Computed values

Compound	Space group	Functional	Remark	Highest zone-center phonon frequency [cm⁻¹]
VPd3	P63/mmc	SevenNet-l3i5 (machine-learned potential)	without LO-TO splitting	228